Task: estimate the HSE06 ΔSCF on r2SCAN+rVV10 geometries result for a surface Zr atom (bonded to 6 O, and to S of the adsorbate; 1.3 Å below the adsorbate-free surface's top heavy atom) beside reacted H2S (split into SH (on Zr) and H (on O)) on clean m-ZrO₂(1̄11) (adsorbate coverage of 0.75 per nm²) (remark: its lab check passed, but had no case like this; its calibration, in a metal, may not carry over; other products may be lower; less sure for a transition metal in a compound).
Answer: core-level Zr 3d5/2 binding energy (from the vacuum level of the adsorbate-free surface, calibrated to one measured line) 186.57 eV